First-principles data

ordered Sc0.25Al0.75N in No. 156, -0.5% biaxial strain in the (0001) plane | LDA | energy difference ΔE with respect to the unstrained lattice: 0.656 meV/atom | average in-plane stress (σ_xx + σ_yy)/2 (tensile > 0): -1.815 GPa
FrTlIBr in No. 10 | optB86b-vdW | enthalpy of mixing ΔH_mix from the R-3m end members FrTlBr2 and FrTlI2: 16.23 meV/atom
NbWSi2C4 in No. 156 | HSE06 | ΔH_f: 0.13 eV atom⁻¹
Ti2Ag2C in No. 166 | PBEsol | C33: 214.3 GPa | C44: 52.20 GPa | ħω_p (directional average): 2.513 eV | intraband plasma frequency ω_p (E ∥ ab): 2.438 eV | ω_p ∥ c: 2.657 eV | ⟨ρλ⟩ (orientational average): 23.34 10⁻¹⁶ Ω m²
B4P3Sb in No. 156, -0.5% uniaxial strain along [1-100] | PBEsol+D3(BJ) | energy difference ΔE with respect to the unstrained lattice: 0.316 meV/atom | uniaxial stress (+ tensile, − compressive): -1.315 GPa
ordered In0.25Al0.75N in No. 156 | PBEsol on HSE06 bands + spin-orbit coupling | isotropic average of the electron mobility at T = 300 K: 491.1 cm2/V·s | 300 K electron mobility parallel to the basal plane: 504.6 cm2/V·s | electron mobility along the c axis at 300 K: 464.1 cm2/V·s | μ_h (300 K, directional average): 24.60 cm2/V·s | μ_h (⊥ c, 300 K): 36.89 cm2/V·s | hole drift mobility μ_p (∥ c, T = 300 K): 0.015 cm2/V·s
Ta6CN5 in No. 187 | vdW-DF-cx | mean density of states in a window of roughly ±0.4 eV centred on E_F: 0.275 states/eV per atom
ScCu2O4 in I41/a | HISS | computed E_gap: 0.00 eV
ordered Nb0.5Ta0.5C in No. 99 | HSE06 (remark: doubtful: it includes the strain energy of another functional's geometry) | ΔH_f: -0.73 eV atom⁻¹
Ba3MoO6 in No. 12, -0.75% biaxial strain in the (001) plane | PBEsol (remark: without LO-TO splitting) | ω_max(Γ): 749 cm^-1
Sn2PtS3Se3 in P3m1, +2.4% uniaxial strain along [0001], other dimensions held | HISS | computed direct gap E_g,dir: 2.107 eV
CsVN2 in No. 227 | optB88-vdW | cell volume per atom: 18.4 Å^3/atom
CaMgAl in No. 74 | PBEsol | ρ(300 K): 14.6 micro-ohm cm
Zr2SSeTe2 in P3m1, +1.6% uniaxial strain along [11-20] | HSE06+D3(BJ) | mean density of states in a window of roughly ±0.2 eV centred on E_F: 0.173 states/eV per atom | energy difference ΔE with respect to the unstrained lattice: 1.866 meV/atom | uniaxial stress (+ tensile, − compressive): 1.449 GPa
CuAlSnS4 in No. 82 | PBEsol | C13: 34.74 GPa | C33: 64.86 GPa | C44: 35.14 GPa | polycrystalline Poisson's ratio ν (Hill average): 0.260 | longitudinal sound speed in the polycrystalline material: 4.489 km/s | polycrystalline shear wave velocity: 2.557 km/s
ZnAsTe in No. 31 | PBEsol | ΔH_f: 0.00 eV atom⁻¹